Simulation summary

Compound; Space group; Method; Volume [Å³ per atom]
K2BaP2O7; R32, #155; r²SCAN; 17.5
Ba2Pt6BP; R-3m, #166; r²SCAN; 19.0
NH5FeP3O10; C2/c; r2SCAN+U; 11.1
Pd2InSb; P-6m2; r²SCAN; 20.2